Computed values

Task: estimate the mBJ result for InSnTeI in Pmn21.
Answer: theoretical TB-mBJ bandgap 1.16 eV